Relaxed structures from a DFT study of Co on Al's site in Al2SbAs (P-4m2)

They can include metastable forms and reference structures, such as a clean host or a free molecule. Learned potentials proposed many of the starting structures, and made any amorphous part.

A periodic cell (Al23As12CoSb12, atomic moments summing to 1.9 μB), relaxed in r2SCAN+rVV10 with forces of up to 0.20 eV/Å left:
48
Lattice="-4.1789 -8.3578 -5.9181 4.1789 -8.3578 5.9181 -8.3578 4.1789 5.9181" pbc="T T T"
As -6.211 -6.263 -3.013
As -2.141 -6.266 -3.004
Al -2.095 -12.561 -1.601
Al -6.276 -8.322 -1.614
Al -2.091 -8.33 -1.608
Al -6.278 -4.213 -1.607
Al -2.095 -4.205 -1.601
Sb 0.003 -16.561 0.026
Sb 0.01 -12.691 0.023
Sb -4.183 -8.354 -0.015
Sb -8.36 -8.35 -0.005
Sb -8.357 -4.171 0.006
Sb -4.187 -4.182 -0.001
Al 0.003 -10.518 1.637
Al -4.166 -10.447 1.567
Al -8.363 -6.264 1.587
Al -4.19 -6.275 1.588
Al -0.006 -6.27 1.589
Al -8.379 -2.087 1.61
Al -4.189 -2.088 1.585
Al 0 -2.021 1.635
Co 0.004 -14.624 1.658
As -6.255 -10.451 2.929
As -2.093 -6.271 2.949
As -2.097 -10.465 2.966
As -10.432 -6.264 2.979
As -6.281 -6.28 2.965
As -6.276 -2.091 2.964
As -2.102 -2.072 2.963
Al -6.26 -12.517 4.314
Al -6.254 -8.383 4.311
Al -2.081 -8.361 4.309
Al 2.077 -8.343 4.322
Al -6.266 -4.184 4.315
Al -2.082 -4.175 4.305
Al -6.267 0.005 4.316
Sb -4.167 -8.367 5.913
Sb -0.007 -8.345 5.926
Sb -8.357 -4.228 5.915
Sb -4.17 -4.183 5.905
Sb -0.003 -4.188 5.912
Sb -8.357 0.044 5.917
Al -4.177 -6.273 7.499
Al 0.012 -6.259 7.535
Al -4.173 -2.089 7.49
As -6.248 -6.277 8.894
As -2.099 -6.258 8.883
As -6.27 -2.096 8.852

A periodic cell (Al23As12CoSb12, atomic moments summing to 3.1 μB), relaxed in r2SCAN+rVV10 with forces of up to 0.17 eV/Å left:
48
Lattice="-4.1789 -8.3578 -5.9181 4.1789 -8.3578 5.9181 -8.3578 4.1789 5.9181" pbc="T T T"
Sb -4.177 -8.26 -5.821
As -6.242 -6.271 -3.028
Al -2.063 -12.542 -1.577
Al -6.266 -8.349 -1.627
Al -2.096 -8.344 -1.617
Al -6.266 -4.191 -1.63
Al -2.099 -4.193 -1.616
Sb -4.177 -12.532 -0.002
Sb -4.185 -8.354 -0.015
Sb -8.357 -4.187 -0.019
Sb -4.189 -4.188 -0.007
Sb -0.009 -4.175 -0.009
Sb 0.011 -12.637 0.096
Al 0.001 -10.464 1.591
Al -4.18 -10.439 1.583
Al -8.364 -6.268 1.586
Al -4.19 -6.277 1.593
Al 0.008 -6.269 1.594
Al -8.345 -2.09 1.581
Al -4.183 -2.093 1.58
Al 0.003 -2.074 1.592
Co 0.009 -14.625 1.7
As -6.268 -10.446 2.95
As -10.456 -2.091 2.905
As -2.093 -2.093 2.948
As -2.093 -10.445 2.952
As -10.437 -6.275 2.966
As -6.283 -6.276 2.965
As -2.09 -6.27 2.95
As -6.265 -2.094 2.957
Al -6.296 -12.523 4.33
Al -6.294 -8.369 4.331
Al -2.086 -8.357 4.312
Al 2.117 -8.354 4.337
Al -6.267 -4.181 4.316
Al -2.086 -4.18 4.31
Al -6.273 -0.003 4.318
Sb -4.181 -8.354 5.907
Sb 0.003 -8.354 5.917
Sb -8.361 -4.184 5.906
Sb -4.172 -4.18 5.908
Sb -4.173 0.008 5.901
Al -4.184 -6.269 7.502
Al -0.022 -6.262 7.516
Al -4.171 -2.088 7.497
As -6.26 -6.265 8.878
As -2.111 -6.262 8.89
As -6.253 -2.087 8.874

A periodic cell (Al23As12CoSb12, charge +2), relaxed in r2SCAN+rVV10:
48
Lattice="-4.1789 -8.3578 -5.9181 4.1789 -8.3578 5.9181 -8.3578 4.1789 5.9181" pbc="T T T"
Sb -4.176 -8.159 -5.73
As -6.204 -6.266 -3.103
Al -6.253 -8.368 -1.672
Al -6.252 -4.18 -1.675
Al -2.075 -12.577 -1.582
Al -2.115 -8.373 -1.648
Al -2.128 -4.175 -1.641
Sb -4.174 -12.522 -0.003
Sb -4.192 -8.353 -0.046
Sb -8.352 -4.202 -0.027
Sb -4.205 -4.197 -0.027
Sb 0.036 -12.729 0.184
Al -8.323 -2.104 1.548
Al -4.191 -10.424 1.566
Al -8.346 -6.291 1.569
Al -4.194 -6.288 1.576
Al 0.006 -6.268 1.584
Al -4.198 -2.112 1.568
Al 0.009 -2.087 1.646
Co 0.007 -14.618 1.739
Al -0.002 -10.448 1.651
As -10.5 -2.101 2.838
As -6.284 -10.439 2.94
As -2.118 -10.433 2.946
As -2.088 -6.267 2.923
As -2.103 -2.107 2.933
As 2.106 -10.409 2.984
As -10.408 -6.307 2.966
As -6.283 -6.294 2.963
As -6.272 -2.099 2.957
Al -6.277 -12.49 4.314
Al -6.252 -8.387 4.314
Al -2.092 -8.339 4.279
Al 2.08 -8.307 4.342
Al -6.263 -4.194 4.294
Al -2.09 -4.191 4.287
Al -6.275 -0.001 4.296
Sb -0.019 -8.351 5.944
Sb -4.163 -8.343 5.935
Sb -8.365 -4.206 5.873
Sb -4.169 -4.179 5.892
Sb -8.377 0.025 5.875
Sb -4.167 0.012 5.86
Al -4.191 -6.241 7.503
Al -0.067 -6.241 7.494
Al -4.169 -2.081 7.46
As -2.126 -6.239 8.907
As -6.245 -2.083 8.853

A periodic cell (Al23As12CoSb12, charge +2, atomic moments summing to 2.9 μB), relaxed in r2SCAN+rVV10 with forces of up to 0.11 eV/Å left:
48
Lattice="-4.1789 -8.3578 -5.9181 4.1789 -8.3578 5.9181 -8.3578 4.1789 5.9181" pbc="T T T"
As -6.22 -6.264 -3.017
As -2.133 -6.265 -2.997
As -2.097 -10.436 -2.938
Al -2.065 -12.556 -1.613
Al -6.267 -8.319 -1.638
Al -2.07 -8.323 -1.615
Al -6.271 -4.213 -1.631
Al -2.07 -4.204 -1.611
Sb -0.002 -16.564 0.016
Sb 0.003 -12.687 0.016
Sb -4.18 -8.352 -0.042
Sb -0.01 -8.411 0.01
Sb -8.354 -4.178 -0.029
Sb -4.182 -4.174 -0.037
Sb -0.006 -4.13 0.01
Al 0.005 -10.532 1.62
Al -4.167 -10.449 1.616
Al -4.187 -6.27 1.636
Al 0 -6.269 1.58
Al -4.18 -2.088 1.641
Al 0.002 -2.005 1.615
Co 0.005 -14.624 1.656
Al -8.378 -6.264 1.651
Al -8.377 -2.087 1.667
As -6.258 -10.45 2.938
As -2.084 -6.272 2.942
As -2.088 -10.47 2.955
As 2.095 -10.461 2.968
As -6.279 -6.275 2.968
As -6.271 -2.091 2.972
As -2.086 -2.07 2.959
Al -6.288 -12.521 4.315
Al -6.288 -8.38 4.311
Al -2.081 -8.367 4.284
Al 2.11 -8.351 4.308
Al -6.293 -4.184 4.321
Al -2.079 -4.177 4.282
Al -6.289 0.007 4.323
Sb -4.173 -8.372 5.88
Sb 0.001 -8.353 5.885
Sb -4.171 -4.177 5.876
Sb 0.007 -4.196 5.878
Sb -4.171 0.016 5.884
Al -4.186 -6.271 7.545
Al -4.181 -2.088 7.545
Al 0.009 -6.266 7.586
As -2.104 -6.263 8.884
As -6.276 -2.094 8.858

A periodic cell (Al23As12CoSb12, charge -2, atomic moments summing to 1.8 μB), relaxed in r2SCAN+rVV10 with forces of up to 0.21 eV/Å left:
48
Lattice="-4.1789 -8.3578 -5.9181 4.1789 -8.3578 5.9181 -8.3578 4.1789 5.9181" pbc="T T T"
As -6.261 -6.266 -3.042
Al -2.021 -12.523 -1.56
Al -6.288 -8.305 -1.649
Al -2.064 -8.311 -1.646
Al -6.301 -4.228 -1.649
Al -2.068 -4.234 -1.648
Sb -8.35 -8.357 0.006
Sb -4.179 -8.353 -0.041
Sb 0 -8.363 0.002
Sb -8.36 -4.164 -0.011
Sb -4.182 -4.185 -0.045
Sb -0.001 -4.177 0
Sb -0.007 -16.562 0.107
Sb -0.003 -12.689 0.103
Al -0.005 -10.503 1.538
Al 0.019 -2.036 1.538
Al -4.195 -10.442 1.571
Al -4.188 -6.267 1.566
Al 0.016 -6.267 1.592
Al -8.362 -6.249 1.589
Al -8.346 -2.092 1.619
Al -4.151 -2.093 1.559
Co 0.006 -14.623 1.76
As -2.099 -10.455 2.937
As -2.093 -6.267 2.945
As -10.448 -2.095 2.885
As -6.225 -2.093 2.948
As -2.071 -2.082 2.941
As 2.067 -10.457 2.963
As -6.267 -10.446 2.97
As -10.444 -6.265 2.962
As -6.264 -6.269 2.963
As 2.088 -6.273 2.98
Al -2.091 -8.37 4.305
Al -6.264 -4.175 4.322
Al -2.079 -4.166 4.307
Al -6.268 -0.003 4.323
Al -6.343 -12.54 4.371
Al -6.336 -8.355 4.366
Al 2.153 -8.377 4.362
Sb -4.179 -8.369 5.906
Sb -0.001 -8.341 5.905
Sb -4.167 -4.183 5.924
Sb 0.005 -4.19 5.909
Al -4.208 -6.287 7.517
Al -0.022 -6.266 7.547
Al -4.183 -2.087 7.528
As -2.127 -6.267 8.888

A periodic cell (Al23As12CoSb12, charge -4), relaxed in r2SCAN+rVV10 with forces of up to 0.11 eV/Å left:
48
Lattice="-4.1789 -8.3578 -5.9181 4.1789 -8.3578 5.9181 -8.3578 4.1789 5.9181" pbc="T T T"
As -6.141 -6.285 -3.053
As -2.217 -6.276 -3.073
As -2.102 -10.405 -2.947
Al -2.063 -8.266 -1.656
Al -6.243 -4.273 -1.66
Al -2.083 -4.279 -1.668
Al -1.979 -12.507 -1.589
Al -6.284 -8.295 -1.642
Sb -4.121 -12.573 0.006
Sb -8.338 -8.358 0.041
Sb -4.167 -8.355 -0.018
Sb -0.009 -8.327 0.028
Sb -8.358 -4.169 -0.032
Sb -4.159 -4.196 -0.017
Sb 0.004 -4.129 0.008
Sb 0.013 -12.682 0.101
Sb -0.003 -16.45 0.151
Al 0.025 -10.505 1.547
Al 0.012 -1.968 1.541
Al -4.166 -10.454 1.583
Al -4.174 -6.267 1.597
Al -8.37 -6.233 1.608
Al 0.029 -6.228 1.608
Al -4.146 -2.101 1.589
Co -0.003 -14.529 1.708
Al -8.41 -2.129 1.657
As -2.065 -10.477 2.949
As -6.247 -10.459 2.974
As 2.094 -10.495 2.967
As -6.26 -6.253 2.975
As -2.074 -6.284 2.974
As 2.099 -6.281 2.986
As -6.237 -2.096 2.954
As -2.062 -2.09 2.973
Al -2.07 -8.401 4.326
Al -6.27 -4.164 4.334
Al -2.046 -4.182 4.334
Al -6.245 -0.008 4.333
Al -6.373 -12.559 4.372
Al -6.341 -8.354 4.35
Al 2.212 -8.399 4.352
Sb -4.183 -8.404 5.909
Sb 0.046 -8.36 5.904
Sb -4.157 -4.187 5.935
Al -4.186 -6.312 7.516
Al 0.054 -6.3 7.586
Al -4.17 -2.085 7.556
As -2.101 -6.294 8.883

A periodic cell (Al23As12CoSb12, charge -4, atomic moments summing to 1.8 μB), relaxed in r2SCAN+rVV10 with forces of up to 0.28 eV/Å left:
48
Lattice="-4.1789 -8.3578 -5.9181 4.1789 -8.3578 5.9181 -8.3578 4.1789 5.9181" pbc="T T T"
As -2.103 -10.43 -2.958
As -6.23 -6.263 -3.031
Al -2.016 -12.521 -1.589
Al -6.283 -8.294 -1.637
Al -2.073 -8.3 -1.643
Al -6.3 -4.231 -1.636
Al -2.079 -4.238 -1.646
Sb -8.355 -8.348 0.011
Sb -4.176 -8.35 -0.019
Sb -8.376 -4.166 -0.008
Sb -4.184 -4.179 -0.023
Sb -0.003 -4.179 0
Sb -0.013 -16.573 0.092
Sb 0.001 -12.685 0.082
Al 0 -10.508 1.543
Al -4.178 -10.45 1.582
Al -4.191 -6.262 1.593
Al 0.012 -6.269 1.603
Al -8.374 -6.244 1.605
Al -8.369 -2.094 1.633
Al -4.16 -2.086 1.584
Al 0.001 -2.035 1.551
Co 0.001 -14.624 1.726
As -2.085 -10.462 2.947
As -10.488 -2.093 2.886
As -6.255 -10.45 2.96
As 2.076 -10.469 2.952
As -6.273 -6.264 2.963
As -2.092 -6.269 2.953
As 2.093 -6.276 2.963
As -6.24 -2.091 2.956
As -2.08 -2.074 2.96
Al -6.347 -12.545 4.344
Al -6.334 -8.356 4.336
Al -2.088 -8.374 4.305
Al 2.153 -8.385 4.334
Al -6.258 -4.174 4.312
Al -2.075 -4.169 4.307
Al -6.264 0.001 4.313
Sb -4.186 -8.377 5.901
Sb 0.008 -8.346 5.905
Sb -8.355 -4.182 5.917
Sb -4.164 -4.18 5.925
Sb 0.018 -4.191 5.905
Al -4.195 -6.291 7.511
Al -4.173 -2.084 7.532
Al 0.004 -6.268 7.553
As -2.114 -6.27 8.88

A periodic cell (Al23As12CoSb12, charge -3, atomic moments summing to 1.6 μB), relaxed in r2SCAN+rVV10 with forces of up to 0.11 eV/Å left:
48
Lattice="-4.1789 -8.3578 -5.9181 4.1789 -8.3578 5.9181 -8.3578 4.1789 5.9181" pbc="T T T"
As -2.108 -10.436 -2.972
As -6.264 -6.27 -3.025
Al -2.074 -4.239 -1.653
Al -2.012 -12.52 -1.591
Al -6.286 -8.309 -1.648
Al -2.066 -8.314 -1.648
Al -6.302 -4.231 -1.644
Sb -8.352 -8.361 0.006
Sb -4.175 -8.359 -0.034
Sb 0.001 -8.379 0.003
Sb -8.375 -4.167 -0.013
Sb -4.178 -4.183 -0.042
Sb -0.01 -4.177 0.001
Sb -0.008 -16.554 0.073
Sb -0.007 -12.709 0.068
Al -0.004 -10.532 1.524
Al 0.006 -2.021 1.522
Al -4.189 -10.453 1.579
Al -8.373 -6.253 1.596
Al -4.184 -6.266 1.572
Al 0.019 -6.276 1.592
Al -8.356 -2.099 1.622
Al -4.153 -2.095 1.57
Co 0.001 -14.629 1.744
As -2.087 -10.465 2.933
As 2.062 -10.473 2.944
As -6.264 -6.271 2.948
As -2.088 -6.275 2.945
As -10.453 -2.1 2.894
As -6.229 -2.094 2.947
As -2.069 -2.085 2.942
As -6.265 -10.454 2.968
As 2.091 -6.282 2.975
Al -6.346 -12.556 4.345
Al -6.345 -8.355 4.339
Al -2.092 -8.38 4.302
Al 2.162 -8.396 4.336
Al -6.268 -4.18 4.303
Al -2.078 -4.173 4.303
Al -6.27 -0.005 4.312
Sb -4.194 -8.379 5.897
Sb 0.015 -8.353 5.893
Sb -4.174 -4.185 5.918
Sb 0.024 -4.197 5.898
Al -4.204 -6.293 7.512
Al -0.008 -6.277 7.538
Al -4.181 -2.09 7.532
As -2.118 -6.28 8.87

A periodic cell (Al23As12CoSb12, charge -1, atomic moments summing to 2.5 μB), relaxed in r2SCAN+rVV10 with forces of up to 0.19 eV/Å left:
48
Lattice="-4.1789 -8.3578 -5.9181 4.1789 -8.3578 5.9181 -8.3578 4.1789 5.9181" pbc="T T T"
As -2.087 -10.448 -2.951
As -6.221 -6.265 -3.01
As -2.141 -6.273 -3.005
Al -2.055 -12.532 -1.574
Al -6.276 -8.323 -1.629
Al -2.082 -8.328 -1.623
Al -6.28 -4.21 -1.625
Al -2.083 -4.215 -1.623
Sb -8.354 -8.356 -0.003
Sb -4.182 -8.359 -0.019
Sb -0.003 -8.364 0.001
Sb -8.356 -4.171 -0.005
Sb -4.182 -4.178 -0.019
Sb -0.004 -4.173 0
Sb 0.005 -16.638 0.06
Sb 0.009 -12.614 0.056
Co -0.003 -14.624 1.627
Al 0.004 -10.476 1.577
Al -4.183 -10.444 1.584
Al -8.365 -6.259 1.588
Al -4.186 -6.269 1.577
Al 0.011 -6.267 1.594
Al -8.387 -2.091 1.611
Al -4.179 -2.09 1.579
Al 0.005 -2.063 1.578
As -2.09 -10.452 2.953
As 2.092 -10.453 2.965
As -6.267 -10.449 2.963
As -6.271 -6.27 2.959
As -2.091 -6.269 2.95
As 2.094 -6.27 2.97
As -6.268 -2.092 2.953
As -2.09 -2.085 2.954
Al -6.298 -12.541 4.342
Al -6.295 -8.357 4.338
Al -2.088 -8.363 4.312
Al 2.123 -8.367 4.345
Al -6.271 -4.178 4.32
Al -2.085 -4.174 4.311
Al -6.271 -0.003 4.321
Sb -4.175 -8.365 5.912
Sb -0.001 -8.349 5.914
Sb -4.173 -4.181 5.917
Sb 0 -4.182 5.915
Al -4.184 -6.277 7.509
Al 0.015 -6.265 7.533
Al -4.178 -2.087 7.514
As -2.095 -6.269 8.88

A periodic cell (Al23As12CoSb12, charge +1, atomic moments summing to 1.2 μB), relaxed in r2SCAN+rVV10:
48
Lattice="-4.1789 -8.3578 -5.9181 4.1789 -8.3578 5.9181 -8.3578 4.1789 5.9181" pbc="T T T"
Sb -4.162 -8.227 -5.806
As -6.254 -6.266 -3.069
Al -6.266 -8.362 -1.653
Al -2.094 -12.572 -1.556
Al -2.118 -8.356 -1.64
Al -6.266 -4.188 -1.65
Al -2.122 -4.186 -1.631
Sb -4.194 -8.358 -0.034
Sb -8.343 -4.198 -0.011
Sb -4.196 -4.189 -0.024
Sb -0.02 -4.148 -0.026
Sb 0.014 -12.67 0.101
Al -4.194 -10.434 1.577
Al -8.359 -6.29 1.584
Al -4.197 -6.281 1.577
Al -0.004 -6.266 1.603
Al -8.314 -2.098 1.569
Al -4.186 -2.099 1.566
Co -0.005 -14.621 1.725
Al -0.01 -10.467 1.657
Al 0.005 -2.072 1.659
As -2.099 -6.273 2.938
As -10.462 -2.094 2.851
As -2.106 -2.108 2.948
As -6.273 -10.436 2.958
As -2.116 -10.437 2.956
As 2.092 -10.418 2.992
As -10.424 -6.299 2.986
As -6.284 -6.293 2.962
As 2.089 -6.267 2.965
As -6.255 -2.094 2.962
Al -6.271 -12.497 4.34
Al -6.269 -8.38 4.343
Al -2.103 -8.347 4.311
Al -6.266 -4.191 4.299
Al -2.107 -4.191 4.307
Al -6.265 0 4.316
Al 2.091 -8.321 4.368
Sb -4.176 -8.344 5.929
Sb -0.018 -8.343 5.923
Sb -8.374 -4.206 5.889
Sb -4.19 -4.176 5.917
Sb -0.021 -4.181 5.925
Sb -4.16 -0.004 5.893
Al -4.2 -6.252 7.519
Al -0.072 -6.259 7.528
Al -4.179 -2.085 7.505
As -2.138 -6.245 8.917

A periodic cell (Al23As12CoSb12, charge +1, atomic moments summing to 2.4 μB), relaxed in r2SCAN+rVV10 with forces of up to 0.24 eV/Å left:
48
Lattice="-4.1789 -8.3578 -5.9181 4.1789 -8.3578 5.9181 -8.3578 4.1789 5.9181" pbc="T T T"
As -6.212 -6.262 -3.027
As -2.143 -6.27 -3.004
As -2.081 -10.444 -2.935
Al -2.081 -12.561 -1.604
Al -6.272 -8.329 -1.626
Al -2.074 -8.331 -1.61
Al -6.27 -4.206 -1.616
Al -2.083 -4.207 -1.605
Sb 0.001 -16.553 0.034
Sb 0.004 -12.696 0.033
Sb -4.181 -8.352 -0.031
Sb 0.001 -8.411 0.002
Sb -8.358 -4.174 -0.021
Sb -4.185 -4.184 -0.01
Sb -0.003 -4.134 0.001
Al 0.007 -10.519 1.634
Al -4.161 -10.447 1.579
Al -8.367 -6.262 1.618
Al -4.188 -6.278 1.603
Al -0.002 -6.27 1.58
Al -8.375 -2.086 1.639
Al -4.187 -2.089 1.6
Al 0.005 -2.02 1.626
Co 0.003 -14.624 1.672
As -6.247 -10.447 2.928
As -2.089 -6.272 2.941
As -2.094 -10.465 2.96
As 2.101 -10.453 2.983
As -6.278 -6.283 2.97
As -6.271 -2.091 2.965
As -2.096 -2.074 2.953
Al -6.28 -12.51 4.315
Al -6.272 -8.386 4.317
Al -2.077 -8.358 4.298
Al 2.089 -8.339 4.321
Al -6.281 -4.186 4.317
Al -2.079 -4.179 4.293
Al -6.284 0.006 4.318
Sb -4.165 -8.368 5.892
Sb -0.009 -8.346 5.915
Sb -4.171 -4.182 5.885
Sb -0.002 -4.191 5.899
Sb -4.181 0.013 5.89
Al -4.187 -6.272 7.526
Al -4.173 -2.09 7.518
Al 0.003 -6.261 7.554
As -2.104 -6.256 8.886
As -6.275 -2.093 8.852

A periodic cell (Al23As12CoSb12, charge +1, atomic moments summing to 3.6 μB), relaxed in r2SCAN+rVV10 with forces of up to 0.15 eV/Å left:
48
Lattice="-4.1789 -8.3578 -5.9181 4.1789 -8.3578 5.9181 -8.3578 4.1789 5.9181" pbc="T T T"
As -6.235 -6.27 -3.006
As -2.117 -6.271 -2.998
As -2.087 -10.451 -2.949
Al -2.067 -12.544 -1.594
Al -6.27 -8.347 -1.627
Al -2.082 -8.343 -1.621
Al -6.264 -4.194 -1.627
Al -2.082 -4.197 -1.623
Sb -0.003 -16.598 0.046
Sb 0.009 -12.656 0.046
Sb -4.183 -8.356 -0.029
Sb -0.008 -8.386 -0.002
Sb -8.355 -4.183 -0.032
Sb -4.181 -4.185 -0.021
Sb -0.011 -4.149 -0.004
Al 0.005 -10.493 1.601
Al -4.176 -10.439 1.599
Al -8.365 -6.265 1.617
Al -4.185 -6.275 1.601
Al 0.003 -6.266 1.584
Al -8.36 -2.089 1.62
Al -4.182 -2.098 1.601
Al 0.002 -2.047 1.604
Co -0.004 -14.632 1.706
As -2.086 -6.272 2.943
As -2.092 -2.089 2.95
As -2.09 -10.454 2.951
As -6.264 -10.444 2.952
As 2.095 -10.445 2.967
As -6.273 -6.269 2.963
As 2.087 -6.267 2.954
As -6.266 -2.092 2.961
Al -6.292 -12.525 4.325
Al -6.288 -8.362 4.321
Al -2.076 -8.36 4.299
Al 2.108 -8.352 4.321
Al -6.285 -4.181 4.321
Al -2.08 -4.184 4.3
Al -6.286 0 4.322
Sb -4.17 -8.358 5.887
Sb 0.003 -8.356 5.915
Sb -4.172 -4.176 5.888
Sb 0.002 -4.178 5.907
Sb -4.178 0.007 5.888
Al -4.182 -6.268 7.529
Al -0.006 -6.262 7.54
Al -4.179 -2.088 7.532
As -2.097 -6.264 8.888

A periodic cell (Al47As24CoSb24, atomic moments summing to 1.9 μB), relaxed in r2SCAN+rVV10:
96
Lattice="0 8.3578 11.8363 8.3578 -12.5367 0 8.3578 12.5367 0" pbc="T T T"
Sb 8.357 -12.359 0.013
Sb 8.358 -8.531 0.019
Sb 8.358 -4.262 0.019
Sb 4.178 -4.176 0.017
Sb 12.536 -4.177 0.016
Sb 4.179 0.007 0.008
Sb 8.359 -0.022 0.015
Sb 12.537 0.004 0.008
Sb 4.183 4.166 0.009
Sb 8.359 4.2 0.013
Sb 12.536 4.166 0.01
Sb 8.357 8.438 0.012
Al 8.36 -6.378 1.632
Al 4.176 -2.081 1.605
Al 8.358 -2.132 1.606
Al 12.538 -2.082 1.605
Al 4.168 2.088 1.625
Al 8.359 2.091 1.604
Al 12.549 2.086 1.624
Al 4.178 6.26 1.6
Al 8.358 6.309 1.602
Al 12.539 6.261 1.599
Al 8.357 10.556 1.623
Co 8.358 -10.448 1.68
As 2.056 2.1 2.922
As 14.659 2.095 2.924
As 6.263 -6.294 2.974
As 10.453 -6.293 2.976
As 6.268 -2.096 2.969
As 10.446 -2.095 2.969
As 6.273 2.092 2.969
As 10.443 2.092 2.969
As 6.269 6.274 2.964
As 10.446 6.273 2.963
As 6.267 10.473 2.974
As 10.446 10.475 2.974
Al 6.268 -4.192 4.326
Al 10.447 -4.19 4.327
Al 2.089 0.045 4.32
Al 6.264 0.001 4.331
Al 10.448 0.002 4.332
Al 14.624 0.042 4.322
Al 2.097 4.143 4.332
Al 14.622 4.142 4.33
Al 6.267 4.181 4.334
Al 10.447 4.181 4.334
Al 6.274 8.367 4.323
Al 10.44 8.367 4.322
Sb 8.358 -4.185 5.918
Sb 4.172 0.009 5.927
Sb 8.356 -0.002 5.921
Sb 12.54 0.011 5.927
Sb 0.002 4.179 5.925
Sb 4.183 4.177 5.938
Sb 8.357 4.18 5.929
Sb 12.536 4.178 5.935
Sb 4.185 8.348 5.918
Sb 12.53 8.349 5.916
Sb 8.358 8.365 5.925
Sb 8.358 12.545 5.92
Al 8.357 -6.268 7.521
Al 8.358 -2.094 7.51
Al 4.183 2.089 7.535
Al 8.358 2.084 7.521
Al 12.533 2.09 7.534
Al 4.184 6.269 7.531
Al 8.358 6.273 7.522
Al 12.533 6.269 7.528
Al 4.192 10.445 7.507
Al 12.523 10.445 7.506
Al 8.357 10.457 7.518
Al 8.359 14.629 7.522
As 6.258 -2.092 8.858
As 10.457 -2.091 8.859
As 6.278 2.079 8.898
As 10.439 2.08 8.896
As 2.085 6.277 8.889
As 6.275 6.264 8.896
As 10.441 6.265 8.894
As 14.628 6.276 8.889
As 6.272 10.448 8.886
As 10.443 10.449 8.885
As 6.272 14.632 8.893
As 10.444 14.632 8.893
Al 6.262 -0.028 10.246
Al 10.454 -0.025 10.247
Al 2.092 8.378 10.244
Al 14.621 8.377 10.243
Al 2.092 4.189 10.253
Al 6.266 4.168 10.258
Al 10.448 4.169 10.256
Al 14.621 4.189 10.252
Al 6.269 8.358 10.254
Al 10.446 8.358 10.252
Al 6.269 12.539 10.251
Al 10.447 12.539 10.251

A periodic cell (Al47As24CoSb24, charge -1, atomic moments summing to 2.5 μB), relaxed in r2SCAN+rVV10:
96
Lattice="0 8.3578 11.8363 8.3578 -12.5367 0 8.3578 12.5367 0" pbc="T T T"
Sb 4.179 -4.178 0.005
Sb 8.358 -4.193 0.011
Sb 12.538 -4.178 0.005
Sb 4.171 0.006 0
Sb 8.358 0 0.004
Sb 4.171 4.167 -0.001
Sb 8.359 4.181 0.005
Sb 12.546 4.166 -0.001
Sb 8.358 8.373 0.009
Sb 8.358 -12.436 0.058
Sb 8.358 -8.461 0.055
Co 8.359 -10.448 1.647
Al 8.359 -6.318 1.573
Al 4.174 -2.082 1.598
Al 8.358 -2.094 1.599
Al 12.543 -2.082 1.598
Al 4.16 2.087 1.621
Al 8.359 2.09 1.604
Al 12.558 2.087 1.621
Al 4.173 6.26 1.595
Al 8.359 6.276 1.598
Al 12.544 6.259 1.594
Al 8.358 10.496 1.574
As 2.061 2.088 2.922
As 14.655 2.089 2.923
As 6.274 -6.278 2.959
As 10.443 -6.278 2.96
As 6.267 -2.091 2.964
As 10.449 -2.091 2.964
As 6.271 2.09 2.963
As 10.446 2.09 2.963
As 6.266 6.271 2.961
As 10.45 6.271 2.961
As 6.273 10.457 2.961
As 10.443 10.458 2.961
Al 6.272 -4.189 4.321
Al 10.445 -4.189 4.322
Al 2.095 0.036 4.302
Al 6.266 0.002 4.331
Al 10.449 0.001 4.33
Al 14.621 0.036 4.303
Al 2.093 4.142 4.3
Al 14.624 4.143 4.301
Al 6.265 4.18 4.328
Al 10.45 4.18 4.327
Al 6.268 8.367 4.321
Al 10.448 8.368 4.32
Sb 8.359 -8.359 5.906
Sb 8.358 -4.179 5.925
Sb 4.173 -0.004 5.923
Sb 8.359 -0.005 5.926
Sb 12.543 -0.004 5.923
Sb 4.172 4.181 5.919
Sb 8.358 4.18 5.922
Sb 12.544 4.182 5.919
Sb 4.179 8.359 5.919
Sb 8.359 8.364 5.92
Sb 12.539 8.36 5.919
Sb 8.358 12.54 5.905
Al 8.359 -6.278 7.514
Al 8.358 -2.092 7.53
Al 4.184 2.09 7.516
Al 8.359 2.09 7.523
Al 12.533 2.09 7.515
Al 4.178 6.268 7.517
Al 8.358 6.273 7.517
Al 12.538 6.269 7.516
Al 4.169 10.447 7.523
Al 12.548 10.447 7.523
Al 8.359 10.46 7.512
Al 8.358 14.627 7.506
As 6.27 -2.092 8.893
As 10.446 -2.092 8.893
As 6.269 2.088 8.886
As 10.448 2.088 8.886
As 2.09 6.27 8.882
As 6.269 6.271 8.883
As 10.447 6.271 8.883
As 14.626 6.27 8.881
As 6.268 10.449 8.88
As 10.448 10.45 8.879
As 6.269 14.627 8.878
As 10.447 14.626 8.879
Al 2.087 4.18 10.243
Al 6.271 4.178 10.246
Al 10.445 4.178 10.246
Al 14.629 4.18 10.243
Al 6.263 8.361 10.249
Al 10.452 8.361 10.248
Al 6.263 12.539 10.248
Al 10.453 12.539 10.248
Al 6.306 0 10.266
Al 10.411 0 10.268
Al 2.052 8.354 10.268
Al 14.664 8.353 10.267
Sb 12.545 8.363 11.834
